Computed values

Within r²SCAN, IrSrAs2 (Cmcm) is found to have a colour CIELAB (L*) of 69, a colour CIELAB (a*) of 3, a colour CIELAB (b*) of -1 and a colour CIELAB (C*) of 3.
Within r²SCAN, GaSc4PSe2 (P2/m) is found to have a colour CIELAB (L*) of 68, a colour CIELAB (a*) of 2, a colour CIELAB (b*) of 4 and a colour CIELAB (C*) of 4.
Within r²SCAN, YMg8Ag4 (I4/mmm) is found to have a colour CIELAB (L*) of 83, a colour CIELAB (a*) of 5, a colour CIELAB (b*) of 0.00 and a colour CIELAB (C*) of 5.
RuFe4V5 (P4/mmm) was studied in r²SCAN, where its colour CIELAB (L*) equals 76, its colour CIELAB (a*) equals 1, its colour CIELAB (b*) equals -3 and its colour CIELAB (C*) equals 3.
Au6YCa (C2/m) was studied in r²SCAN, where its colour CIELAB (L*) equals 84, its colour CIELAB (a*) equals 4, its colour CIELAB (b*) equals 18 and its colour CIELAB (C*) equals 19.
Ga7Ba2Si (P-4m2) was studied in r²SCAN, where its colour CIELAB (L*) equals 81, its colour CIELAB (a*) equals 1, its colour CIELAB (b*) equals -3 and its colour CIELAB (C*) equals 3.
Sc2Ni6C (Fm-3m) was studied in r²SCAN, where its colour CIELAB (L*) equals 76, its colour CIELAB (a*) equals 3, its colour CIELAB (b*) equals 2 and its colour CIELAB (C*) equals 4.
Within r²SCAN, Sc2N (P63mc) is found to have a colour CIELAB (L*) of 63, a colour CIELAB (a*) of 1, a colour CIELAB (b*) of 7 and a colour CIELAB (C*) of 7.